TaNbCo6 (space group P4/mmm), -1.6% biaxial strain in the (001) plane | PBEsol | volume: 11 Å³ per atom
InGaNAs (space group P3m1), +3.6% uniaxial strain along [1-100] | AM05 | calculated band gap: 0.0 eV
Al₄AsSb₃ (space group R3m, No. 160), biaxially strained by +3% in the (0001) plane, cell otherwise fixed | PBE | calculated band gap: 0.2 eV
TaNbP2 (space group Imm2) | PET-OMAD-S (machine-learned potential) | volume: 16 Å³ per atom
AgOSY (space group R3m, No. 160) | SevenNet-0 (machine-learned potential) | shear modulus (Hill average): 18.07 GPa | Young's modulus (Hill average): 50.05 GPa | elastic constant C11: 137.3 GPa | elastic constant C12: 72.11 GPa | elastic constant C13: 53.97 GPa | elastic constant C33: 71.24 GPa
OSTi (space group Cmmm, No. 65) | PBE | density: 3.675 g/cm³ | mean distance to the nearest neighbour: 2.115 Å | lattice constant a: 6.623 Å | lattice constant b: 8.610 Å | lattice constant c: 3.040 Å | mean distance from the Ti site to its first shell of neighbours: 2.124 Å
HfLaNaO₆Sn (space group I4̄, No. 82), ε = +1.6% along [110], all other strain components zero | PBEsol | hole mass (harmonic mean over directions): 1.738 m_e | energy relative to the unstrained cell: 2.552 meV/atom | uniaxial stress, positive in tension: 4.238 GPa
Ga₃In₂P₅ (space group R3m, No. 160) | PBEsol | electron effective mass: 0.11 electron masses
ZnHgSeTe (space group R3m) | PET-OMat-S (machine-learned potential) | lowest optical phonon at the zone centre (negative if imaginary): 30.35 cm⁻¹
carbon, free-standing 2D crystal, +4.8% in-plane biaxial strain | TPSS | energy relative to the unstrained cell: 137.1 meV/atom | mean in-plane stress, positive in tension: 15.84 N/m
NbS₅SeW₂, free-standing 2D crystal, uniaxially strained by +3% along a shortest lattice vector, transverse dimensions unchanged | PBE | mean distance to the nearest neighbour: 2.439 Å | height between the outermost atoms: 3.261 Å | shortest distance from S to its first shell of neighbours: 2.406 Å | longest distance from S to its first shell of neighbours: 2.484 Å
HfIn₂MgSe₄ (space group P3̄m1, No. 164) | PBEsol | formation energy: -0.7 eV per atom
CoSb₂Ti₅ (space group I4/mcm, No. 140), (100)-plane biaxial strain: -3% | PBE | density of states within about 0.4 eV of the Fermi level: 1.219 states/eV per atom | energy relative to the unstrained cell: 21.06 meV/atom | mean in-plane stress, positive in tension: -6.840 GPa
Ge₄SiSn (space group P2₁, No. 4) | MACE-MPA-0 (machine-learned potential) | volume: 25 Å³ per atom
KO₃RbV (space group Cmcm, No. 63) | PBE+U | lattice constant a: 6.403 Å | lattice constant b: 12.10 Å | lattice constant c: 5.624 Å
SnGeSSe3 (space group P3m1), +2% uniaxial strain along [1-100] | revPBE+D3(BJ) (remark: doubtful: it relaxed to a cell whose proportions differ from the given one's by over 8%) | energy relative to the unstrained cell: 1.999 meV/atom | uniaxial stress, positive in tension: 1.491 GPa